Calculated properties

* V₈N (P4₂/mnm, No. 136): r2SCAN+rVV10 mean density of states in a window of roughly ±0.4 eV centred on E_F 0.983 states/eV per atom